Calculations on the BaHCl(001)/WSe$_{2}$(0001) interface with r2SCAN+rVV10 yield a work of separation of 0.236 J/m2, a minimum interfacial distance of 3.35 angstrom and an interface dipole potential of 0.116 eV. With r2SCAN+rVV10, we obtain for the Ag$_{2}$F(01$\bar{1}$1)/TiRu(110) interface a work of separation of 2.57 J/m2, a minimum interfacial distance of 1.94 angstrom and a work function of the film minus that of the substrate of 0.226 eV. With r2SCAN+rVV10, we obtain for Cmcm NbB(010) on Cmcm InBr(010) (remark: this method failed a lab check: work of separation) a work of separation of 1.51 J/m2. Calculations on the TiO(20$\bar{1}$)/Cu(111) interface, lattice match 2 with r2SCAN+rVV10 yield a work of separation of 2.35 J/m2, a minimum interfacial distance of 2.35 angstrom and a work function of the film minus that of the substrate of -2.20 eV. Calculations on the Al(111)/V$_{2}$O$_{5}$(001) interface with r2SCAN+rVV10 (remark: this method failed a lab check: work of separation) yield a work of separation of 2.61 J/m2. With r2SCAN+rVV10, we obtain for the cubic ZrO$_{2}$(111)/MgO(100) interface a work of separation of 0.949 J/m2, a minimum interfacial distance of 2.11 angstrom and an interface dipole potential of 0.932 eV. With r2SCAN+rVV10, we obtain for Fm-3m Al(111) on R-3m RbSmO2(0001) (remark: this method failed a lab check: work of separation) a work of separation of 0.300 J/m2. Calculations on Fm-3m KF(100) on C2/m In2Si2O7(110) with r2SCAN+rVV10 yield a work of separation of 0.712 J/m2, a minimum interfacial distance of 2.14 angstrom and an interface dipole potential of -2.78 eV. Calculations on the ZrB$_{2}$(10$\bar{1}$1)/cubic TaN(100) interface with r2SCAN+rVV10 yield a work of separation of 3.01 J/m2, a minimum interfacial distance of 2.36 angstrom and a work function of the film minus that of the substrate of 1.08 eV. Calculations on the MgNb$_{2}$O$_{6}$(100)/CaNb$_{2}$O$_{4}$(010) interface with r2SCAN+rVV10 yield a work of separation of 2.83 J/m2, a minimum interfacial distance of 2.02 angstrom and an interface dipole potential of -0.524 eV. Calculations on the ScAl$_{3}$(110)/Co$_{2}$MnGa(110) interface with r2SCAN+rVV10 yield a work of separation of 3.69 J/m2, a minimum interfacial distance of 2.36 angstrom and a work function of the film minus that of the substrate of -0.684 eV. With r2SCAN+rVV10, we obtain for the Mg(10$\bar{1}$1)/RhTe(10$\bar{1}$0) interface a work of separation of 1.60 J/m2, a minimum interfacial distance of 2.63 angstrom and a work function of the film minus that of the substrate of -0.913 eV.